DFT results

alpha-GeSe (Pnma), vanadium (V, which isn't a vacancy) on Ge's site by r2SCAN+rVV10 (remark: this charge state isn't settled) -> d_min(V–Se), q = -1 2.55 Å, vanadium displacement from the lattice site in the -1 charge state 0.87 Å